Simulation summary

* Br<sub>8</sub>EuK<sub>6</sub> [Fm-3m]: r2SCAN+rVV10 electron effective mass 0.40 m0